First-principles data

When Ca1 Cl2 in Fm-3m is calculated with DFT-PBEsol, the maximum zone-centre vibrational frequency of the computational cell is 194.3 cm⁻¹.
When Cu3 S1 Se1 in R3 is calculated with MACE-MPA-0 (machine-learned potential), the maximum zone-centre vibrational frequency of the computational cell is 241.2 cm⁻¹ and the formation energy referenced to the R32 phases of Cu3S2 and Cu3Se2 is 5.481 meV/atom.
When CuAg2C3N3Se3 in Cm is calculated with SevenNet-0 (machine-learned potential), the maximum zone-centre vibrational frequency of the computational cell is 2164 cm⁻¹.
We ran PET-OMat-S+D3(BJ) (machine-learned potential) on Br1 Sb1 Se1 in Cmc21 and found that its maximum zone-centre vibrational frequency of the computational cell is 217.5 cm⁻¹.
We ran MACE-MPA-0 (machine-learned potential) on ordered K0.5Na1.5S2O5 in Pm (remark: doubtful: it relaxed to a cell whose proportions differ from the given one's by over 8%) and found that its maximum zone-centre vibrational frequency of the computational cell is 1118 cm⁻¹ and its formation energy referenced to the P21/m phases of K2S2O5 and Na2S2O5 is 16.08 meV/atom.
We ran PET-OMat-S (machine-learned potential) on NiCN2 in P-6m2 and found that its maximum zone-centre vibrational frequency of the computational cell is 2020 cm⁻¹.
When Br1 N1 Th1 in P4/nmm is calculated with DFT-PBEsol (remark: doubtful: it relaxed to a cell whose proportions differ from the given one's by over 8%), the maximum zone-centre vibrational frequency of the computational cell is 651.9 cm⁻¹.
When Mg2ZnO3 in P-3m1 is calculated with DFT (r2SCAN), the maximum zone-centre vibrational frequency of the computational cell is 635.0 cm⁻¹.